Simulation summary

At the r2SCAN level, an O atom (bonded to 1 In and 2 Ga; 2.68 Å from the defect) at an O vacancy holding one H (charge -1; as H on metal; the missing O was bonded to 2 In and 1 Zn; nearest metals In at 1.9 Å, In at 2.0 Å, In at 2.6 Å, Ga at 3.2 Å and Ga at 3.3 Å) in a-InGaZnO4 (cooling rate 270 K/ps) (remark: such values missed their lab check; a learned potential made the glass; metals trap two of the electrons, and in HSE06 such forms are almost never as stable as charge +1; includes a lasting rearrangement of the glass) shows a ¹⁷O quadrupolar coupling constant C_Q of 4.98 MHz and a η_Q of 0.66.
According to PBEsol ΔSCF on r2SCAN geometries, an O atom (bonded to 3 Hf at 2.01 to 2.36 Å; 2.8 Å from the defect's centre; 4.3 Å into the amorphous HfO2 from the electrode's outer plane) at C on O's site (2.1 Å into the amorphous HfO2 from the electrode's outer plane) in a stack of amorphous HfO2 and amorphous SiO2 between TiN(001) electrodes with 1.7 more O per nm² (remark: atoms' shifts narrowly missed their lab check; one small model of the interface; includes a wider rearrangement of the stack) has an O 1s binding energy shift with respect to the same atom without the defect of -0.32 eV, an initial-state part of the defect-induced O 1s BE shift (same atom, with vs. without the defect) of -0.19 eV and a screening part of the defect-induced O 1s core-level shift (same atom, with vs. without the defect) of -0.13 eV.
At the scalar-relativistic LDA level, a free pair of neutral helium and silicon atoms (lowest-lying state found, measured from the free-atom dissociation limit) (remark: not checked against measurements) shows a V(r = 0.6 Å) of 65.58 eV, a V(r = 0.7 Å) of 38.81 eV, a V(r = 0.8 Å) of 23.08 eV, a V(r = 0.9 Å) of 13.80 eV, a V(r = 1 Å) of 8.323 eV and a V(r = 1.1 Å) of 5.072 eV.
At the RPBE level, diffusion of Ir-site Cu via Ir vacancies in face-centered cubic iridium (path: the lowest for long-range travel) (remark: a rival form or path lies close; the same calculation in PBEsol missed its lab check) shows a lowest principal component of the activation elastic dipole tensor, transition state minus the orientation average of the ground state (positive if the crystal expands) of -2.3 eV, an intermediate principal component of the activation elastic dipole, saddle point minus orientation-averaged ground state (positive if it expands the crystal) of 2.9 eV and a largest principal value of the saddle-point elastic dipole tensor relative to the orientationally averaged ground-state dipole tensor (positive for lattice expansion) of 13.7 eV.
At the B2GP-PLYP-D3(BJ)//ωB97X-D3(BJ) level, the gas-phase dissociative ionization e⁻ + Hf(NMe2)2(OH)2 → Hf(NMe2)2(OH)⁺ + OH + 2 e⁻ (remark: not checked against measurements) shows a thermochemical onset at 0 K of 11.26 eV.
At the HSE06 level, As substituting for O (As_O) in sinoite (disilicon dinitride oxide) (remark: the host's gap may be too narrow; not checked against measurements) shows a (+/0) charge transition level above the VBM of 1.40 eV, a donor ionization energy (+/0) of 5.19 eV, an acceptor ionization energy (0/-) of 3.18 eV and a (0/-) charge transition level below the CBM of 3.42 eV.
According to RPBE//rev-vdW-DF2, the reaction Ti(cyclo[CCHCHCHCH])(CH3)2(Cp)* → Ti(CH3)2(Cp)* + cyclo[CCHCHCHCH]* on Al-terminated Al3Ti(110) (remark: the barrier may be too low, as DFT didn't follow the whole path) has an E_a from the adsorbed reactant of 1.07 eV.
According to optB88-vdW//rev-vdW-DF2, the reaction CH3NHC* → CH3NC* + H* on Al/Co-terminated CoAl(110) (remark: the same calculation in rev-vdW-DF2 missed its lab check) has an E_a from the adsorbed reactant of 1.40 eV.
At the LAK level, CrB-type yttrium monosilicide (structure optimized with r2SCAN, axes chosen so that b > a > c) shows a ⟨v_F⟩ of 5.39 ×10⁵ m/s.
According to HSE06, an O vacancy with added 2 F near the interface of amorphous HfO2 on amorphous In3GaZn2O8 (2.9 Å into the amorphous In3GaZn2O8 from interface 1) (remark: one site in one model) has an integrated spin density in charge state 0 of 0.00 μ_B.
At the r2SCAN level, an O atom (bonded to 3 Ga at 1.84 to 2.05 Å) in a-Ga-Zn-O (cation ratio Ga:Zn = 5:1) (melt-quench model no. 1, without defects) (remark: such values missed their lab check; a learned potential made the glass) shows a ¹⁷O quadrupolar coupling constant C_Q of 6.68 MHz and a η_Q of 0.33.
At the rev-vdW-DF2 level, the reaction MoO(OH)I2* + H* → MoOI2* + H2O* on Mo(321) (remark: this method missed its lab check; a bond is so stretched that an adsorbate may be little more than its pieces; the path may rise further; the barrier may be far too high, as the path may not begin at the reactant's lowest pose; only an estimate, as no saddle converged) shows a reaction barrier referenced to the separately adsorbed reactants of 1.91 eV.